Simulation summary

crystal & case & method & remark & transition level above valence band of 4H-SiC (0/-1) [eV] \\
\hline
interstitial C near the interface of SiO2 on the polar faces of 4H-SiC (model 3) & 4.9 Å into the amorphous SiO2 from interface 1, the Si face, (0001), of 4H-SiC against SiO2, bonded to 1 O + 1 Si at charge +2, bonded to 1 O + 2 Si at charge -1 & r²SCAN & one site in one model; includes a wider rearrangement of the stack; the same calculation in HSE06 missed its lab check & 2.17 \\